## Ta [Im-3m], Pd on Ta's site at the ⟨100⟩ edge dislocation, Burgers vector ⟨100⟩, line along ⟨011⟩, glide plane (011), one defect per 9.3 Å of line
RPBE on PBEsol geometries results
remark: the same calculation in r2SCAN missed its lab check
binding energy to the dislocation (positive = attractive): 0.77 eV

## amorphous multicomponent oxide with In, Ga and Zn cations in a mole ratio of 3:2:1, Ga atom (bonded to 4 O at 1.83 to 1.88 Å) (the higher in coupling of 2 such), sample 3, generated by quenching, no defect introduced
LAK on r2SCAN geometries results
remark: such values missed their lab check; a learned potential made the glass; the sign means little, as η is near 1
quadrupole interaction constant C_Q of the ⁷¹Ga nucleus: 18.5 MHz

## H interstitial near the Si(001) interface with HfSiO$_{4}$, in a-HfSiO$_{4}$ at a distance of 0.2 Å from interface 1, where the upper Si(001) surface meets HfSiO$_{4}$, attached to 1 Si when q = +1 and 1 Si when q = -1
HSE results
remark: one site in one model; one charge is only metastable; its rebonding leaves an atom further out short of a bond; not converged with the cell's size; this method missed its lab check
trap energy E$_{T}$ − E$_{V}$ for the +1/0 transition, referenced to the Si valence band: 2.01 eV
depth of the (+1/0) transition level below the Si conduction band edge: -0.89 eV
(+1/0) charge transition level above the a-HfSiO$_{4}$ VBM: 4.78 eV
separation between the amorphous HfSiO$_{4}$ conduction-band edge and the +1/0 trap level, E$_{C}$ − E$_{t}$: 1.12 eV

## initially bare NiAl(110), after adsorbing 13.0 S per nm², 0.92 nm² cell
r2SCAN+rVV10 results
remark: a rebuilt layer, which a real surface needn't reach; r2SCAN+rVV10's magnetism here may be an artefact
d$_{avg}$ of uncleaved aluminum–nickel back bonds before the surface is modified (surface Al subsequently raised and coordinated by 4 added S): 2.483 angstrom
mean d(Al–Ni) of intact back bonds after modification (lifted surface Al bearing 4 added S): 2.965 angstrom